DFT results

GaMg6Li in Amm2 | isotropic Eliashberg theory in PBEsol | superconducting temperature by isotropic Eliashberg theory 0.0 K